First-principles data

Calculations on Al replacing Si adjacent to a Cu interstitial defect in α-quartz SiO2 (P3_221, No. 154) (charge -1, spin 1/2, about C2 symmetry, nucleus: O with 2 Si at 1.61 to 1.62 Å, 3.36 Å from the atom with the most spin, mean of 2 alike) with r2SCAN on HSE06 geometries (remark: this charge is never the stable one) yield a ¹⁷O CQ of -5.29 MHz and a local spin population from Voronoi analysis of 0.010 electrons.
Calculations on Sc replacing Hf in monoclinic HfO2 (P2_1/c, No. 14) (charge 0, spin 1/2, about C1 symmetry, nucleus: O with 2 Hf at 2.14 to 2.23 Å and 1 Sc at 2.19 Å, with the most spin) with r2SCAN on HSE06 geometries (remark: a lower, rearranged state exists) yield a ¹⁷O CQ of -11.7 MHz and a local spin population from Voronoi analysis of 0.681 electrons.
With r2SCAN on HSE06 geometries, we obtain for interstitial O in α-Al2O3 (R-3c, No. 167) (charge +1, spin 1/2, about C1 symmetry, nucleus: O with 4 Al at 1.87 to 2.03 Å, 3.47 Å from the atom with the most spin) a ¹⁷O CQ of 2.19 MHz and a local spin population from Voronoi analysis of 0.025 electrons.
Calculations on Mg replacing Ga adjacent to a H interstitial defect in beta-Ga2O3 (C2/m, No. 12) (charge +1, spin 1/2, on the Ga site with 6 O at a mean 2.00 Å, about C1 symmetry, nucleus: O with 3 Ga at 1.85 to 1.93 Å, 2.77 Å from the atom with the most spin) with r2SCAN on HSE06 geometries yield a ¹⁷O CQ of 6.20 MHz and a local spin population from Voronoi analysis of 0.044 electrons.
Calculations on F replacing O adjacent to a Zn vacancy defect in ZnO (charge 0, spin 1/2, about C1 symmetry, nucleus: O with 4 Zn at 1.96 to 1.99 Å, 3.02 Å from the atom with the most spin) with r2SCAN on HSE06 geometries yield a ¹⁷O CQ of -0.62 MHz and a local spin population from Voronoi analysis of 0.036 electrons.
Calculations on Sb on Zr's site in monoclinic ZrO2 (P21/c) (charge 0, spin 1/2, about C1 symmetry, nucleus: O with 3 Zr at 2.11 to 2.22 Å, 2.55 Å from the atom with the most spin) with DFT-HSE06 (remark: this charge is never the stable one; the sign means little, as η is near 1) yield a ¹⁷O CQ of 0.74 MHz and a ηQ of 0.98.
Calculations on Al replacing Zr in ZrHfO4 (Pc, No. 7) (polar orthorhombic phase, Hf and Zr in alternate (001) planes, charge +1, spin 1, about C1 symmetry, nucleus: O with 1 Al at 2.03 Å and 2 Hf at 2.17 to 2.32 Å, with the most spin, mean of 2 alike) with r2SCAN on HSE06 geometries (remark: a lower, rearranged state exists) yield a ¹⁷O CQ of -11.8 MHz and a local spin population from Voronoi analysis of 0.737 electrons.
With r2SCAN on HSE06 geometries, we obtain for Al on Ga's site next to Zn on Ga's site in InGaZnO4 (P2/m) (Ga and Zn ordered in rows, charge 0, spin 1/2, about Cs symmetry, nucleus: O with 1 Al at 1.93 Å and 3 Zn at 1.99 to 2.00 Å, 2.51 Å from the atom with the most spin) a ¹⁷O CQ of -3.02 MHz and a local spin population from Voronoi analysis of 0.119 electrons.
With r2SCAN on HSE06 geometries, we obtain for a vacancy of Ge in rutile GeO2 (P42/mnm) (charge -3, spin 1/2, about C1 symmetry, nucleus: O with 2 Ge at 1.91 to 1.92 Å, with the most spin) a ¹⁷O CQ of -10.9 MHz and a local spin population from Voronoi analysis of 0.772 electrons.
Calculations on Al replacing Sn in cassiterite (SnO2) (charge 0, spin 1/2, about C2v symmetry, nucleus: O with 1 Al at 1.95 Å and 2 Sn at 2.06 to 2.07 Å, 2.74 Å from the atom with the most spin, mean of 4 alike) with r2SCAN on HSE06 geometries yield a ¹⁷O CQ of 4.75 MHz and a local spin population from Voronoi analysis of 0.054 electrons.
With DD-PBE0 on HSE06 geometries, we obtain for a Hf vacancy defect in hafnon (HfSiO4) (charge -3, spin 1/2, about Cs symmetry, nucleus: O with 1 Si at 1.61 Å and 2 Hf at 2.13 to 2.30 Å, 2.74 Å from the atom with the most spin, mean of 2 alike) (remark: this charge is never the stable one; the sign means little, as η is near 1) a ¹⁷O CQ of -2.89 MHz.
With DFT-HSE06, we obtain for interstitial N in bixbyite In2O3 (Ia-3) (charge +1, spin 1, about C1 symmetry, nucleus: O with 4 In at 2.17 to 2.23 Å, 2.72 Å from the atom with the most spin) (remark: the sign means little, as η is near 1) a ¹⁷O CQ of -1.42 MHz and a ηQ of 0.99.